First-principles data

hexagonal Fe3LiNi3P3Si in P-6m2
functional: PBEsol+DMFT at 600 K with a fixed double counting, paramagnetic
energy gap from paramagnetic DMFT: 0.0 eV
DMFT mass enhancement 1/Z: 1.50
Sommerfeld constant per formula unit calculated within DMFT: 21.5 mJ/(mol K²)
largest instantaneous local magnetic moment along one axis from DMFT: 1.75 μ_B
max. long-lived local moment m_z (DMFT, PM phase): 0.50 μ_B

tetragonal Zr3CoZn intermetallic in P4/mmm
functional: r2SCAN
remark: the magnetic order is undecided
magnetization M: 0.00 μ_B/atom

VRu2B in P21/m
functional: r2SCAN
density: 9.72 g/cc
energy above the lowest-energy combination of other phases: 44 meV atom⁻¹
cohesive energy per atom: 6.28 eV per atom
total density of states (TDOS) at E_F: 0.54 per eV per atom

Na2NiCoO4 in C2/c
functional: r2SCAN
modulus of elasticity in shear: 91 GPa
modulus of elasticity in tension: 228 GPa